Simulation summary

| crystal | system | functional | remark | contact hyperfine parameter for O-17 [MHz] | smallest-magnitude ¹⁷O A-tensor principal component [MHz] | principal ¹⁷O hyperfine coupling constant of intermediate magnitude [MHz] | principal ¹⁷O hyperfine coupling constant of largest magnitude [MHz] |
|---|---|---|---|---|---|---|---|
| amorphous In-Zn-O with In:Zn = 1:5 | O atom (neighbours Zn at 1.99 Å (which has 4 O), Zn at 2.01 Å (3 O), Zn at 2.02 Å (4 O), In at 2.19 Å (5 O); 2.57 Å from the defect) at an O vacancy with one H 3.3 Å away (charge 0; as H on metal; the missing O was bonded to 4 Zn; the metals nearest to the vacant site are In at 1.8 Å, Zn at 2.0 Å, Zn at 2.1 Å, In at 2.5 Å and Zn at 3.4 Å) | HSE06 on r2SCAN geometries | not checked against measurements; a learned potential made the glass; it may ionize in a larger cell; this form is never the stable one in HSE06 | -75.6 | -64.4 | -64.7 | -97.6 |
| glassy Ga2O3 | O atom (neighbours Ga at 1.83 Å (which has 3 O), Ga at 1.89 Å (3 O), Ga at 2.01 Å (6 O); 2.16 Å from the defect) at an O vacancy with one H 2.9 Å away (charge 0; as H on metal; the missing O was bonded to 3 Ga; the metals nearest to the vacant site are Ga at 1.4 Å, Ga at 1.8 Å, Ga at 2.6 Å, Ga at 3.4 Å and Ga at 3.5 Å) | HSE06 on r2SCAN geometries | not checked against measurements; a learned potential made the glass; this form is never the stable one in HSE06 | -42.2 | -28.7 | -29.1 | -68.8 |
| amorphous Ga-Zn-O with Ga:Zn = 2:1 | O atom (neighbours Ga at 1.83 Å (which has 4 O), Ga at 1.83 Å (3 O), Zn at 1.99 Å (4 O); 3.3 Å from the defect) at an O vacancy (charge +1; the missing O was bonded to 2 Ga and 1 Zn; nearest metals Ga at 1.8 Å, Zn at 1.9 Å, Ga at 2.2 Å, Ga at 2.7 Å and Zn at 3.3 Å) | LAK on r2SCAN geometries | not checked against measurements; a learned potential made the glass; this form is never the stable one in HSE06 | -52.7 | -41.6 | -42.0 | -74.7 |
| amorphous In-Zn-O with In:Zn = 2:1 | O atom (neighbours Zn at 2.00 Å (which has 4 O), In at 2.08 Å (3 O), In at 2.10 Å (4 O); 3.73 Å from the defect) at an O vacancy holding one H (charge 0; as H on metal; the missing O was bonded to 2 In and 2 Zn; nearest metals Zn at 1.8 Å, Zn at 2.1 Å, In at 2.5 Å, In at 2.8 Å and In at 3.1 Å) | HSE06 on r2SCAN geometries | not checked against measurements; a learned potential made the glass; it may ionize in a larger cell; this form is never the stable one in HSE06 | -75.0 | -59.0 | -59.0 | -107 |
| amorphous In-Ga oxide (In:Ga = 3:1) | O atom (neighbours Ga at 1.78 Å (which has 3 O), In at 2.07 Å (6 O), In at 2.22 Å (6 O); H at 2.26 Å; 1.92 Å from the defect) at an O vacancy with one H 3.9 Å away (charge 0; as H on metal; the missing O was bonded to 1 In and 2 Ga; the metals nearest to the vacant site are Ga at 1.4 Å, In at 2.2 Å, In at 2.5 Å, In at 2.6 Å and In at 3.6 Å) | r2SCAN | not checked against measurements; a learned potential made the glass; this form is never the stable one in HSE06 | -31.2 | -11.6 | -12.6 | -69.3 |
| a-InGaZnO (In:Ga:Zn = 1:1:2) | O atom (neighbours Zn at 1.90 Å (which has 4 O), Zn at 1.94 Å (4 O), Zn at 2.06 Å (4 O), In at 2.28 Å (4 O); 3.19 Å from the defect) at an O vacancy with one H 4.7 Å away (charge 0; as H on metal; the missing O was bonded to 1 In and 2 Zn; the metals nearest to the vacant site are In at 1.6 Å, Zn at 2.2 Å, Zn at 2.4 Å, Zn at 3.1 Å and Ga at 3.4 Å) | LAK on r2SCAN geometries | not checked against measurements; a learned potential made the glass; it may ionize in a larger cell; this form is never the stable one in HSE06 | -63.9 | -49.7 | -49.8 | -92.0 |
| amorphous InGaZnO4 | O atom (neighbours Ga at 1.86 Å (which has 3 O), Zn at 1.93 Å (4 O), In at 2.07 Å (6 O); 3.41 Å from the defect) at an O vacancy holding one H (charge 0; as H on metal; the missing O was bonded to 1 In, 1 Ga and 1 Zn; nearest metals Ga at 1.9 Å, Zn at 1.9 Å, In at 2.5 Å, Ga at 2.6 Å and In at 2.9 Å) | r2SCAN | not checked against measurements; a learned potential made the glass; it may ionize in a larger cell; this form is never the stable one in HSE06 | -29.6 | -16.6 | -17.0 | -55.4 |
| amorphous In-Ga-Zn oxide (In:Ga:Zn = 1:2:1) | O atom (neighbours Ga at 1.85 Å (which has 3 O), Ga at 1.91 Å (4 O), Ga at 2.04 Å (5 O); 2.05 Å from the defect) at an O vacancy with one H 2.0 Å away (charge 0; as H on metal; the missing O was bonded to 2 Ga and 1 Zn; the metals nearest to the vacant site are Ga at 1.6 Å, Zn at 2.1 Å, Ga at 2.3 Å, Ga at 3.1 Å and Zn at 3.1 Å) | LAK on r2SCAN geometries | not checked against measurements; a learned potential made the glass; this form is never the stable one in HSE06 | -37.1 | -28.4 | -28.6 | -54.2 |
| amorphous Ga-Zn oxide (Ga:Zn = 5:1) | O atom (neighbours Ga at 1.88 Å (which has 5 O), Ga at 1.91 Å (3 O), Ga at 1.99 Å (6 O); 3.51 Å from the defect) at an O vacancy holding one H (charge 0; as H on metal; the missing O was bonded to 3 Ga; nearest metals Ga at 2.0 Å, Ga at 2.0 Å, Ga at 2.1 Å, Ga at 3.2 Å and Ga at 3.4 Å) | r2SCAN | not checked against measurements; a learned potential made the glass; it may ionize in a larger cell; this form is never the stable one in HSE06 | -108 | -99.0 | -100 | -125 |
| amorphous In-Zn-O with In:Zn = 5:1 | O atom (neighbours Zn at 1.86 Å (which has 3 O), In at 2.07 Å (5 O), In at 2.13 Å (5 O); 2.74 Å from the defect) at interstitial H (charge 0; as H on metal; nearest metals Zn at 1.8 Å, In at 2.2 Å, In at 2.8 Å, In at 3.0 Å and Zn at 3.1 Å) | LAK on r2SCAN geometries | a learned potential made the glass; the structure isn't a minimum in HSE06; this form is never the stable one in HSE06 | -10.4 | -1.3 | -1.9 | -27.9 |
| amorphous Ga-Zn-O with Ga:Zn = 1:2 | O atom (neighbours Ga at 1.89 Å (which has 3 O), Zn at 1.99 Å (4 O), Zn at 2.03 Å (5 O), Zn at 2.22 Å (4 O); 3.15 Å from the defect) at an O vacancy (charge +1; the missing O was bonded to 2 Ga and 1 Zn; nearest metals Zn at 1.4 Å, Ga at 2.1 Å, Ga at 2.5 Å, Ga at 2.7 Å and Ga at 3.3 Å) | HSE06 on r2SCAN geometries | not checked against measurements; a learned potential made the glass; this form is never the stable one in HSE06 | -52.8 | -37.6 | -38.1 | -82.8 |
| a-InGaZnO (In:Ga:Zn = 1:1:4) | O atom (neighbours Zn at 1.91 Å (which has 4 O), Zn at 1.96 Å (4 O), In at 2.03 Å (2 O); 3.4 Å from the defect) at an O vacancy holding one H (charge 0; as H on metal; the missing O was bonded to 1 In and 2 Zn; nearest metals Zn at 1.8 Å, Zn at 1.9 Å, In at 2.5 Å, Zn at 2.8 Å and In at 3.0 Å) | LAK on r2SCAN geometries | not checked against measurements; a learned potential made the glass; this form is never the stable one in HSE06 | -41.7 | -23.4 | -23.6 | -78.2 |
| a-InGaZnO (In:Ga:Zn = 2:3:1) | O atom (neighbours Ga at 1.87 Å (which has 4 O), Ga at 1.90 Å (5 O), In at 2.16 Å (3 O); 2.65 Å from the defect) at an O vacancy with one H 2.3 Å away (charge 0; as H on metal; the missing O was bonded to 2 In and 1 Ga; the metals nearest to the vacant site are Ga at 1.7 Å, In at 1.8 Å, In at 2.5 Å, Ga at 2.9 Å and Zn at 3.1 Å) | r2SCAN | not checked against measurements; a learned potential made the glass; this form is never the stable one in HSE06 | -63.2 | -56.5 | -56.6 | -76.4 |
| a-InGaZnO (In:Ga:Zn = 3:1:2) | O atom (neighbours Ga at 1.85 Å (which has 3 O), Zn at 1.99 Å (4 O), In at 2.22 Å (6 O); 2.9 Å from the defect) at an O vacancy with one H 3.6 Å away (charge 0; as H on metal; the missing O was bonded to 3 In and 1 Ga; the metals nearest to the vacant site are Zn at 1.7 Å, Ga at 1.8 Å, In at 2.5 Å, Zn at 2.9 Å and Zn at 3.5 Å) | r2SCAN | not checked against measurements; a learned potential made the glass; this form is never the stable one in HSE06 | -51.6 | -40.9 | -41.2 | -72.8 |
| amorphous In-Ga-Zn oxide (In:Ga:Zn = 2:1:2) | O atom (neighbours In at 2.05 Å (which has 5 O), In at 2.07 Å (3 O), In at 2.19 Å (5 O); 2.92 Å from the defect) at an O vacancy with one H 3.3 Å away (charge 0; as H on metal; the missing O was bonded to 1 In, 1 Ga and 1 Zn; the metals nearest to the vacant site are In at 1.7 Å, Zn at 2.1 Å, In at 2.2 Å, Ga at 3.4 Å and In at 3.5 Å) | r2SCAN | not checked against measurements; a learned potential made the glass; this form is never the stable one in HSE06 | -31.2 | -15.3 | -15.8 | -62.4 |